Computed values

Li3MnRhO6 (space group #5)
functional: r2SCAN+U
mean Bader charge (Li): 0.91 e
mean Bader charge (Mn): 1.99 e
mean Bader charge (Rh): 1.78 e
mean Bader charge (O): -1.08 e

PbEu(OH)2Br2 (space group Cm)
functional: r2SCAN
mean Bader charge (Pb): 1.33 e
mean Bader charge (Eu): 1.61 e
mean Bader charge (O): -1.28 e
mean Bader charge (H): 0.57 e
mean Bader charge (Br): -0.76 e

UOIBr2 (space group #12)
functional: r2SCAN+rVV10
mean Bader charge (U): 2.47 e
mean Bader charge (O): -1.16 e
mean Bader charge (I): -0.33 e
mean Bader charge (Br): -0.49 e

Ca2NiRhSn2 (space group Pmc21)
functional: r2SCAN
mean Bader charge (Ca): 1.36 e
mean Bader charge (Ni): -0.78 e
mean Bader charge (Rh): -1.26 e
mean Bader charge (Sn): -0.34 e

Ac2FeSnO6 (space group #14)
functional: r2SCAN+U
mean Bader charge (Fe): 1.46 e
mean Bader charge (Ac): 2.28 e
mean Bader charge (Sn): 2.50 e
mean Bader charge (O): -1.42 e

Ba2ZrTaS6 (space group P21/c)
functional: r2SCAN
mean Bader charge (Ba): 1.54 e
mean Bader charge (Zr): 2.10 e
mean Bader charge (Ta): 2.13 e
mean Bader charge (S): -1.22 e

Sc2Se2S (space group #12)
functional: r2SCAN
mean Bader charge (Sc): 1.83 e
mean Bader charge (Se): -1.19 e
mean Bader charge (S): -1.27 e

NbV2Mo (space group #51)
functional: r2SCAN
mean Bader charge (Nb): 0.28 e
mean Bader charge (V): 0.18 e
mean Bader charge (Mo): -0.63 e

Zr3Ni (space group P4/mmm)
functional: r2SCAN
mean Bader charge (Zr): 0.52 e
mean Bader charge (Ni): -1.44 e

Tl2ReF6 (space group #164)
functional: r2SCAN
mean Bader charge (Tl): 0.92 e
mean Bader charge (Re): 2.51 e
mean Bader charge (F): -0.72 e

FeCoNiAl (space group #216)
functional: r2SCAN
mean Bader charge (Fe): 0.31 e
mean Bader charge (Co): -0.98 e
mean Bader charge (Ni): -1.17 e
mean Bader charge (Al): 1.83 e

CuMnGeS4 (space group #74)
functional: r2SCAN
mean Bader charge (Cu): 0.61 e
mean Bader charge (Mn): 1.32 e
mean Bader charge (Ge): 1.34 e
mean Bader charge (S): -0.82 e